Calculated properties

At the harmonic transition-state theory on rev-vdW-DF2 level, Rh(100): cyclo[CCH(O)CH2CH2CCHCH2CH2]* → cyclo[CCH(O)CH2CH2CCHCHCH2]* + H* (remark: this method missed its lab check on barriers; the path may rise further; only an estimate, as no saddle converged) shows a log10 of the forward rate constant in s⁻¹ (200 °C) of 10.1, a log10 of the forward rate constant in s⁻¹ (300 °C) of 10.5, a log10 of the forward rate constant in s⁻¹ (400 °C) of 10.9 and a log10 of the backward rate constant in s⁻¹ (300 °C, per site at unit coverages) of 4.4.
According to harmonic transition-state theory on rev-vdW-DF2, the reaction MoCp(CO)2(NO)* → MoCp(CO)(NO)* + CO* on Mo(110) precovered with 6.8 O per nm² (simulation cell of 1.75 nm² in the surface plane) (remark: this method missed its lab check on clean surfaces' barriers; an adsorbed state may be short-lived; the barrier may be too high, as the path starts above the reactants' lowest state; may be too fast, as any rise to the separated fragments isn't counted) has a log10 of the forward rate constant in s⁻¹ (200 °C) of 3.8, a log10 of the forward rate constant in s⁻¹ (300 °C) of 5.5 and a log10 of the forward rate constant in s⁻¹ (400 °C) of 6.7.
According to harmonic transition-state theory on RPBE//rev-vdW-DF2, the dissociation of adsorbed CH3CH(CH3)OH into adsorbed CH3CH(CH3)O and H on CH2CHCHCH2-precovered Ru(0001) (2.0 CH2CHCHCH2 per nm²) (simulation cell of 1.02 nm² in the surface plane) (remark: may be too fast, as any rise to the separated fragments isn't counted; the reactant is unbound in this method, so this means little) has a log10 of the forward rate constant in s⁻¹ (200 °C) of 7.4, a log10 of the forward rate constant in s⁻¹ (300 °C) of 8.4 and a log10 of the forward rate constant in s⁻¹ (400 °C) of 9.1.
At the harmonic transition-state theory on RPBE//rev-vdW-DF2 level, the reaction chd* → cyclo[CH2CHCHCHCHCH]* + H* on Ir(111) precovered with 3.1 acac per nm² (1.61 nm² cell, acac: acetylacetonate, chd: 1,3-cyclohexadiene) (remark: the layer has a lower arrangement that the search missed; the layer rearranges into a higher form than its reference, and a lower one may exist; the search may have missed a lower arrangement of the layer; may be too fast, as any rise to the separated fragments isn't counted; the reactant is unbound in this method, so this means little) shows a log10 of the forward rate constant in s⁻¹ (200 °C) of -18.7, a log10 of the forward rate constant in s⁻¹ (300 °C) of -13.8 and a log10 of the forward rate constant in s⁻¹ (400 °C) of -10.3.
At the harmonic transition-state theory on optB88-vdW//rev-vdW-DF2 level, RuCl4* → RuCl3* + Cl* on H-precovered, Al-terminated RuAl(100) (16.7 H/nm²) (simulation cell of 1.07 nm² in the surface plane) (remark: the same calculation in rev-vdW-DF2 missed its lab check on clean surfaces' barriers; the layer rearranges into a higher form than its reference, and a lower one may exist; it may split as it lands; may be too fast, as any rise to the separated fragments isn't counted) shows a log10 of the forward rate constant in s⁻¹ (200 °C) of 5.7, a log10 of the forward rate constant in s⁻¹ (300 °C) of 7.0 and a log10 of the forward rate constant in s⁻¹ (400 °C) of 7.9.
According to harmonic transition-state theory on r2SCAN+rVV10//rev-vdW-DF2, the reaction CNH* → NH* + C* on Al/Cu-terminated η2-CuAl(001) (axes b < c < a) (remark: the same calculation in rev-vdW-DF2 missed its lab check on barriers; the surface itself rearranges) has a log10 of the forward rate constant in s⁻¹ (200 °C) of -0.3, a log10 of the forward rate constant in s⁻¹ (300 °C) of 2.0, a log10 of the forward rate constant in s⁻¹ (400 °C) of 3.7 and a log10 of the backward rate constant in s⁻¹ (300 °C, per site at unit coverages) of 0.7.